Task: estimate the LAK on r2SCAN geometries result for an In atom (neighbours O at 2.08, 2.12, 2.16, 2.17, 2.27 and 2.58 Å; nearest metal Ga at 2.99 Å; 4.58 Å from the defect) at an O vacancy holding one H (charge 0; as H on metal; the missing O was bonded to 1 In, 1 Ga and 1 Zn; nearest metals Zn at 1.8 Å, In at 2.4 Å, Ga at 2.8 Å, In at 3.2 Å and Zn at 3.4 Å) in amorphous InGaZnO4 of low density (5.53 g/cm³) (remark: a learned potential made the glass; it may ionize in a larger cell; this form is never the stable one in HSE06).
Answer: net s spin on the atom (in its PAW sphere) 0.002 electrons, net p spin on the atom (in its PAW sphere) 0.000 electrons and net d spin on the atom (in its PAW sphere) 0.000 electrons